DFT results

the Y-Mg-Pt-Ga compound Y2MgPt3Ga4 (P-4m2, No. 115) was studied in DFT-r2SCAN, where its states at Fermi level with spin-orbit coupling equals 0.50 per eV per atom. RbPdH2 (rubidium palladium hydride) (Cmcm, No. 63) was studied in DFT-r2SCAN, where its electrons per atom (filled shells, Rb 4p) equals 6.0, its band centre from the Fermi level (filled shells, Rb 4p) equals -12.86 eV, its electrons per atom (filled shells, Pd 4d) equals 9.4, its band centre from the Fermi level (filled shells, Pd 4d) equals -3.11 eV, its electrons per atom (filled shells, H 1s) equals 1.2 and its band centre from the Fermi level (filled shells, H 1s) equals -5.44 eV.